* ScB2N3 (C2/m): PBEsol calculated band gap 0.00 eV
* bismuth(III) sulfide (R-3m): r2SCAN+D3(BJ) calculated band gap 0.79 eV; vs measured: Bi2S3 (orthorhombic, Pnma): band gap 1.3 eV
* LiBeP (P4/nmm): GW (G0W0 from LDA) calculated band gap 2.07 eV
* tin dioxide (Fd-3m): LDA calculated band gap 1.76 eV; vs measured: SnO2 (tetragonal, P42/mnm): band gap 3.6 eV
* spinel zinc gallate, +2% uniaxial strain parallel to [111]: HSE06@PBE calculated band gap 4.16 eV
* B2 TiRu (Pm-3m): rSCAN calculated band gap 0.00 eV; vs measured: band gap 0 eV (B2, a metal, no gap)
* Li2PdIn (F-43m), in the Li2PdAl lattice: r²SCAN calculated band gap 0.00 eV
* ZnTlGaO4 (R3m), in the ZnTlAlO4 lattice: PW91 calculated band gap 0.45 eV
* BaS (Fm-3m), on the lattice of PbS: r²SCAN calculated band gap 2.04 eV; vs measured: unstrained BaS (rock salt, Fm-3m): band gap 3.78 eV (indirect)
* ordered WS1.5Te0.5 (P3m1): PBEsol calculated band gap 0.50 eV
* ordered Ta1.5Nb0.5C (P2_1/m): r²SCAN calculated band gap 0.00 eV
* h-boron nitride, -1.6% uniaxial strain parallel to [1-100]: LDA calculated band gap 3.45 eV; vs measured: unstrained BN (hexagonal, P63/mmc): band gap 6.4 eV (approximate)
* V3RuCo2Si3 (Imm2), +2.4% equibiaxial strain in (001), other strain components zero: PW91 calculated band gap 0.00 eV
* Fe5B2P (I4/mcm), +4.5% equibiaxial strain in (001), other strain components zero: rev-vdW-DF2 calculated band gap 0.00 eV
* HfTa2TiSi4 (R3m): rSCAN calculated band gap 0.00 eV
* Pt2Pd2GeSi (Cm): r2SCAN+SOC calculated band gap 0.00 eV
* BaSrZrTiO6 (F-43m), +2% biaxial strain parallel to (001): B3LYP calculated band gap 4.08 eV
* HfZr3O8 (I-42m), -1.2% biaxial strain in the (001) plane: PBE0 calculated band gap 6.67 eV
* Sr2PdO3 (Immm): HSE06@PBE calculated band gap 1.91 eV
* GeSi2N4 (R3m), +3% uniaxial strain along [0001], other dimensions held: revTPSS calculated band gap 2.32 eV
* sodium niobate (Amm2): GW (G0W0 from PBE) calculated band gap 3.48 eV; vs measured: NaNbO3 (Pbcm): band gap 3.48 eV
* tetragonal ruthenium sesquisilicide, +1.5% biaxial strain parallel to (001): HSE06@PBE calculated band gap 0.69 eV; vs measured: unstrained Ru2Si3 (high-temperature, P-4c2): band gap 0.44 eV (thermal gap)
* cubic LAO (Pm-3m): revPBE calculated band gap 3.34 eV; vs measured: LaAlO3 (amorphous): band gap 5.6 eV
* CdSiN2 (R3m): MS2 calculated band gap 0.00 eV
* selenium (Pbam): HSE06 calculated band gap 0.00 eV; vs measured: Se (P3121): band gap 1.74 eV
* CuZnSSe (P3m1), +2% biaxial strain in the (10-10) plane: WC calculated band gap 0.00 eV
* MoSi7C8 (R3m), +1% [0001] uniaxial strain, lateral dimensions fixed: GFN1-xTB (tight binding) calculated band gap 0.00 eV
* NiCu2Zn (P4/mmm), at a pressure of 4 GPa: PBE calculated band gap 0.00 eV
* rock-salt TiC (Fm-3m): r2SCAN+rVV10 calculated band gap 0.00 eV
* Cs2Au2Br5Cl (Fmm2), +3% biaxial strain parallel to (001): WC calculated band gap 0.97 eV
* Ge3SiO8 (P2/m), -1% biaxial strain in the (100) plane: GW (G0W0 from PBE) calculated band gap 4.87 eV
* ScSbTe3 (Immm): PBE calculated band gap 0.00 eV